DFT results

We ran r2SCAN+rVV10 on R-3 Mo3Te4(01-12) on P42/nmc ZrO2(100), fit 2 and found that its shortest film–substrate distance is 2.09 Å and its interfacial dipole is 1.32 eV.
When Fm-3m BaF2(111) on Pna21 ZnGeN2(010) is calculated with r2SCAN+rVV10, the work of separation is 0.954 J/m^2, the shortest film–substrate distance is 1.85 Å and the interfacial dipole is -1.84 eV.